DFT results

- 4H-carborundum, pair made of a vanadium dopant on a Si site and an As dopant on a Si site, 4H polytype, charge +1, spin 1/2, on the hexagonal site of Si and the quasi-cubic site of Si, about Cs symmetry, nucleus: Si with 4 C at 1.87 to 1.89 Å, 3.11 Å from the atom with the most spin, mean of 2 alike: DD-PBE0 on HSE06 geometries N↑ − N↓ in the atom's Voronoi cell 0.004 electrons
- monoclinic hafnium dioxide (P2_1/c, monoclinic), pair made of an O self-interstitial and a Zr dopant on a Hf site, charge +1, spin 1/2, about C1 symmetry, nucleus: Hf with 8 O at 2.04 to 2.78 Å, 2.78 Å from the atom with the most spin: HSE (remark: this charge is never the stable one) N↑ − N↓ in the atom's Voronoi cell -0.003 electrons, p contribution to the site's PAW-sphere spin magnetisation 0.001 electrons, d-orbital spin population in the atom's PAW sphere -0.005 electrons
- diamond cubic elemental silicon (Fd-3m, cubic), pair made of a substitutional Te atom and a substitutional Ge atom, charge +1, spin 1/2, about C3v symmetry, nucleus: Si with 4 Si at 2.35 to 2.36 Å, 8.17 Å from the atom with the most spin, mean of 6 alike: r2SCAN on HSE06 geometries (remark: probably depends on the cell's size; sensitive to the k-mesh) N↑ − N↓ in the atom's Voronoi cell 0.005 electrons
- α-quartz SiO2 (P3221), Ga on Si's site next to interstitial Na, charge +1, spin 1/2, about C1 symmetry, nucleus: Si with 4 O at 1.59 to 1.70 Å, 1.7 Å from the atom with the most spin: PBEsol on HSE06 geometries (remark: HSE06, which gave the structure, may spread the hole too far) N↑ − N↓ in the atom's Voronoi cell -0.009 electrons